1. a-Nb$_{0.86}$Ge$_{0.08}$Ti$_{0.06}$O$_{2.43}$: r²SCAN+rVV10 (remark: a learned potential made the glass) avg. CN of cations 5.446, avg. bond length 1.935 angstrom, formation energy E$_{f}$ -2.784 eV atom⁻¹
2. a-Nb$_{0.76}$Ta$_{0.13}$W$_{0.11}$O$_{2.555}$: r²SCAN+rVV10 (remark: a learned potential made the glass) avg. CN of cations 5.451, avg. bond length 1.942 angstrom, formation energy E$_{f}$ -2.775 eV atom⁻¹